Simulation summary

Ru2SrRb2O7 [I4/mmm] / r²SCAN / VB1–VB2 splitting in the spin channel of the VBM 0.00 eV